Calculated properties

Calculations on a (100) slab of Ge1 Ni1 Ti1 V1 in Pmn2₁, no. 31 (4.2 Å film) with PBEsol yield a DOS within ~0.2 eV of E_F of 1.198 states/eV per atom.
Calculations on the gold copper germanide AuCuGe₂ in P3̄m1, no. 164 with PBE yield a DOS within ~0.2 eV of E_F of 0.355 states/eV per atom and a mean Fermi velocity ⟨v_F⟩ of 9.880 10⁵ m/s.